Calculated properties

We ran PBE+D3(BJ) on a two-dimensional (2D) nanosheet of 3R-MoS2 (R3m) (1 layer) and found that its direction-averaged hole mass mh (harmonic mean) is 0.577 m0.

When a two-dimensional (2D) nanosheet of monoclinic GaSe (C2/m) (3 layers) is calculated with r²SCAN+D3(BJ), the direction-averaged hole mass mh (harmonic mean) is 0.910 m0.